First-principles data

With rev-vdW-DF2, we obtain for SiH(NMe2)3 adsorbed on bare CoSi2(111), ending in a Si-Co-Si trilayer (coverage 0.91 per nm², reacted: split into SiC6H18N3 (on Co and Si) and H (on Co), 1 Si-H bond opened) (remark: not checked against measurements; other products may be lower) an E_ads for reactive adsorption from the gas phase (negative if exothermic) of -2.26 eV.
With DFT (r2SCAN), we obtain for a Zn atom (bonded to 3 O; 1.51 Å from the defect) at an O vacancy (charge 0; the missing O was bonded to 1 In, 1 Ga and 1 Zn; nearest metals Zn at 1.5 Å, Ga at 1.6 Å, In at 2.5 Å, Ga at 3.1 Å and Ga at 3.1 Å) in amorphous InGaZnO_x (In/Ga/Zn molar ratio 1/3/2) (remark: such values missed their lab check; a learned potential made the glass; the sign means little, as η is near 1) a QCC C_Q for Zn-67 of 20.8 MHz and a quadrupole asymmetry parameter η of 0.97.
Calculations on β-brass (CuZn) [Pm-3m] with RPBE + Boltzmann transport (remark: the same calculation in r2SCAN missed its lab check) yield a phonon-limited electron mean free path at 295 K, calculated as ρλ divided by the phonon-limited resistivity of 14.9 nm and a λe (current-weighted, T = 295 K) of 15.7 nm.
With DFT (r2SCAN), we obtain for nitrogen at the coincidence-lattice interface of iridium (111) with the tantalum-terminated (0001) face of WC-type TaN (one solute atom per 1.02 nm², matched at 16:13 surface cells, rotated by 13.9°, TaN strained by 2.7% and 2.7%) (remark: not checked against measurements; an idealized interface, with no sites tried inside the TaN; the host has moments that may be an artifact; the conductor would break within itself first) a ΔEFS of an interstitial solute, bulk Ir site to TaN fracture surface (negative if bound) of -5.88 eV.
With r2SCAN+rVV10, we obtain for the etch step *WCl5 + *Cl → WCl6(g) (the W is an adatom, and takes Cl from the terrace) on W(110) with 5.3 Cl/nm² on the terrace (1.13 nm² cell) a ΔE_ZPE for the forward barrier, taken from the beginning of the path of -0.02 eV and a ΔZPE of reaction with the products at infinite separation of -0.04 eV.
With harmonic transition-state theory on rev-vdW-DF2, we obtain for the reaction Ti(N(CH3)2)(NH2)* → Ti(N(CH3)2)(NH)* + H* on N/Ti-terminated TiN(100) (remark: this method missed its lab check on barriers; the barrier may be too low, as DFT didn't follow the whole path) a log10 k_fwd (s⁻¹) at 200 °C of 5.7, a log10 k_fwd (s⁻¹) at 300 °C of 6.9, a log10 k_fwd (s⁻¹) at 400 °C of 7.8 and a log10 of the reverse rate constant in s⁻¹ at 300 °C, per site at unit coverages of 11.5.
With HSE06 (partly with r2SCAN force constants) + T-matrix and Boltzmann transport, we obtain for a substitutional erbium impurity at the gallium site (Er_Ga) in beta-gallium oxide (octahedral Ga site, neutral, 1e20 defects/cm³, 300 K, relaxation-time approximation) (remark: the same calculation in r2SCAN missed its lab check) a vibrational frequency below which modes carry 50% of the phonon heat flux of 2.1 THz and a phonon mean free path (MFP) at which cumulative κ reaches 50% of the total of 47 nm.
With r2SCAN ΔSCF, we obtain for the phosphorus–oxygen complex (P_Si–O_N) in beta-silicon nitride (charge -2, on the N site with 3 Si at 1.73 Å, atom: Si with 1 O at 1.63 Å and 3 N at 1.73 to 1.75 Å, 1.6 Å from the defect) (remark: such values missed their lab check; the frozen core may make Si's shifts 10 to 20% too large) a Si 2p binding energy shift with respect to the pristine bulk of -0.49 eV, an initial-state component of the silicon 2p XPS chemical shift, referenced to the defect-free host of -0.61 eV and a ΔEB(Si 2p) due to final-state effects (vs. the pristine host) of 0.12 eV.
Calculations on a freestanding (111)-oriented film of R3-phase HfO2 (8 cation layers thick) (indexed on a 5.1 × 5.1 × 5.1 Å cell, bare, faces named by its polarization as cut) with r2SCAN+rVV10 (remark: this method missed its lab check; the film left that phase as it relaxed, and what it became depends on the search) yield a Δd_1,2/d_bulk (cation layers counted from the positive-polarization face) of -1.4 %, a Δd_2,3/d_bulk (cation layers counted from the positive-polarization face) of -0.9 %, a Δd_3,4/d_bulk (cation layers counted from the positive-polarization face) of -0.9 %, a Δd_4,5/d_bulk (cation layers counted from the positive-polarization face) of -0.9 %, a Δd_5,6/d_bulk (cation layers counted from the positive-polarization face) of -0.9 % and a Δd_6,7/d_bulk (cation layers counted from the positive-polarization face) of -0.9 %.
Calculations on the Al vacancy on Al-terminated θ-CuAl2(211) (ideal cut, lowest-energy termination) with DFT (PBEsol) (remark: not checked against measurements; this ideal face wouldn't be stable in equilibrium) yield an effective formation energy, measured from the perfectly stoichiometric bulk crystal at 300 °C of 0.42 eV.
With PBEsol (partly with r2SCAN force constants) + T-matrix and Boltzmann transport, we obtain for a substitutional aluminum impurity at the indium site (Al_In) in indium gallium zinc oxide [R3m, no. 160] (ordered model, neutral, 1e20 defects/cm³) (remark: the same calculation in r2SCAN missed its lab check; the real, disordered material conducts heat much less well) an average rate of phonon scattering by defects at 0.5 THz of 0.014 ns⁻¹, an average rate of phonon scattering by defects at 1 THz of 0.21 ns⁻¹, an average rate of phonon scattering by defects at 1.5 THz of 1.1 ns⁻¹, an average rate of phonon scattering by defects at 2 THz of 2.3 ns⁻¹, an average rate of phonon scattering by defects at 3 THz of 15 ns⁻¹ and an average rate of phonon scattering by defects at 4 THz of 42 ns⁻¹.
With RPBE//rev-vdW-DF2, we obtain for Al(CH3)F2 adsorbed on the (110) facet of Al3Ti with Al as the terminating layer (remark: the same calculation in rev-vdW-DF2 missed its lab check) an adsorption energy ΔE_ads (exothermic negative) of -1.20 eV and a reaction energy to form it from solid aluminum and gaseous CH4, HF and H2 of -3.08 eV.
Calculations on a free-standing 1.71 nm thick (0001) film of Ru [P63/mmc] (8 atomic layers, with 7.9 F atoms/nm² adsorbed in an ordered layer on the top face) with RPBE on rescaled r2SCAN geometries (remark: not checked against measurements) yield a surface binding energy per adsorbed F atom with respect to ½ F2 (negative if favourable, not ZPE-corrected) of -2.68 eV.
Calculations on the Li–Au pair (neutral atoms, isolated) (lowest electronic state found, spin-unrestricted) with scalar-relativistic r2SCAN yield a net number of unpaired spins at a separation of 0.9 Å of 0.00, a net number of unpaired spins at a separation of 1 Å of 0.00, a net number of unpaired spins at a separation of 1.1 Å of 0.00, a net number of unpaired spins at a separation of 1.2 Å of 0.00, a net number of unpaired spins at a separation of 1.3 Å of 0.00 and a net number of unpaired spins at a separation of 1.4 Å of 0.00.
Calculations on gaseous MoCp2(OMe)2 (name: bis(cyclopentadienyl)dimethoxomolybdenum) with B2GP-PLYP-D3(BJ)//ωB97X-D3(BJ) (remark: not checked against measurements) yield a vertical ionization energy of 6.17 eV and an adiabatic IE of 5.82 eV.
Calculations on a shorted capacitor of wurtzite Al0.67Sc0.33N (0001) between Pt(111) electrodes (8 cation planes thick, ordered alloy with zigzag chains of the rarer cation, fcc Pt strained to fit the film, abrupt single-domain model, with 2/3 N added for each outermost cation at its top interface, polarized away from the top interface, planes counted from the interface that the polarization points away from) with r2SCAN+rVV10 (remark: not checked against measurements; an electrode reconstructed) yield a polar cation–anion offset (out of plane, cation plane no. 1) of 0.43 angstrom, a polar cation–anion offset (out of plane, cation plane no. 2) of 0.50 angstrom, a polar cation–anion offset (out of plane, cation plane no. 3) of 0.50 angstrom, a polar cation–anion offset (out of plane, cation plane no. 4) of 0.50 angstrom, a polar cation–anion offset (out of plane, cation plane no. 5) of 0.50 angstrom and a polar cation–anion offset (out of plane, cation plane no. 6) of 0.50 angstrom.
Calculations on the gas-phase fragmentation [CoCl2Br]⁺ (rearranged structure) → Br⁺ + CoCl2 with ωB97M-V//ωB97X-D3(BJ) (remark: not checked against measurements) yield a 0 K dissociation energy of 2.62 eV.
With LAK on r2SCAN geometries, we obtain for diamond-cubic Ge (Fd-3m) with 3.12% of its atoms replaced by Sb (1.4×10²¹ cm⁻³) (periodic array of neutral dopants, at the undoped r2SCAN lattice, no spin-orbit coupling, conduction band edge taken at L) (remark: the same calculation in HSE06 missed its lab check; the sampled k-points may miss some valleys) an EF − EV of 1.217 eV, a blue shift of the absorption edge of 0.462 eV, an electron optical effective mass of 0.215 m₀ and a bare free-carrier plasmon energy of 2.96 eV.
With harmonic transition-state theory on r2SCAN+rVV10//rev-vdW-DF2, we obtain for dissociation of adsorbed Si2H6 into 2 adsorbed SiH3 on Rh(111) at a Cl precoverage of 4.0 nm⁻² (1.01 nm² cell) (remark: the same calculation in rev-vdW-DF2 missed its lab check on clean surfaces' barriers; an adsorbed state may be short-lived; the path may rise further; only an estimate, as no saddle converged; the slab's lower magnetic state isn't used; further bonds break past the saddle) a log10 of the reverse rate constant in s⁻¹ at 300 °C, per site at unit coverages of -21.3.
Calculations on an N atom (bonded to 2 C and Zr, and to Al of the surface; one of 3 alike) of intact adsorbed Zr(NEtMe)4 on pristine α-Al2O3(0001) (coverage 0.73 per nm²) with r2SCAN on r2SCAN+rVV10 geometries yield a Bader effective charge of nitrogen in the ground state of -1.42 e, a net Bader charge of the core-ionized nitrogen atom, core-hole charge included of -1.28 e, a number of electrons gained by the adsorbate on core-hole formation from Bader analysis, which overestimates the charge transfer of 0.16 and a range (max − min) of N 1s shifts over like atoms in the initial-state approximation of 0.07 eV.
With transition-state theory on HSE06-D3(BJ)//r2SCAN+rVV10, we obtain for the reaction H* + H* → H2(g) (recombinative desorption) at two neighbouring top atoms (B-H and Ga-H) on H/GaN(0001) (H on three top atoms in four, 1.05 nm² cell) (remark: r2SCAN+rVV10 missed its lab check on barriers) a log10 k (k in s⁻¹) at 700 °C of 2.5, a log10 k (k in s⁻¹) at 900 °C of 4.4 and a log10 k (k in s⁻¹) at 1100 °C of 5.8.
With rev-vdW-DF2 with HSE06 band edges, we obtain for ruthenium at an interstitial site (Ru_i) in cubic gallium arsenide (with the pure elements as reservoirs) (remark: a lower state may be missing; not checked against measurements) a defect formation energy at mid-gap of 3.11 eV and a thermodynamically stable charge state at EF = E_VBM + Eg/2 of 1 e.
With CCSD(T)//ωB97X-D3(BJ), we obtain for dissociative electron capture by gaseous Mo(O)HCl to give Mo(O)H + Cl⁻ (remark: not checked against measurements; some of this molecule's thresholds have a large triples correction) a thermochemical threshold Eth(0 K) of 1.16 eV.
With PBE0-D3(BJ)//ωB97X-D3(BJ), we obtain for the gas-phase electron-impact dissociative ionization MoCl3(NH2) + e⁻ → NH2⁺ + MoCl3 + 2e⁻ (remark: not checked against measurements) a thermochemical threshold Eth(0 K) of 14.13 eV.